Formula  Case  Theory  Remark  log10 of the unblocked reaction probability per gas-surface encounter at 300 °C (no blocking by the layer)
the reaction Mo(CH2CHCH2)Cp(CO)2* → Mo(CH2CHCH2)Cp(CO)* + CO* on Mo(110) precovered with 11.4 H per nm²  1.75 nm² cell  harmonic transition-state theory on optB88-vdW//rev-vdW-DF2  the same calculation in rev-vdW-DF2 missed its lab check on clean surfaces' barriers; no saddle, as the path falls straight to the products; may be too fast, as any rise to the separated fragments isn't counted  0.0
the reaction Ru(dmbd)(CO)3* → Ru(dmbd)(CO)2* + CO* on Ru(0001) precovered with 7.5 O per nm²  1.59 nm² cell, dmbd: 2,3-dimethylbutadiene  harmonic transition-state theory on optB88-vdW//rev-vdW-DF2  the same calculation in rev-vdW-DF2 missed its lab check on clean surfaces' barriers; may be too fast, as any rise to the separated fragments isn't counted  0.0